DFT results

At the DFT (PBEsol) level, ScIn3S6 [R-3] (+1% biaxial strain parallel to (10-10)) (remark: doubtful) shows a hole mass (harmonic mean over directions) of 0.833 m_e.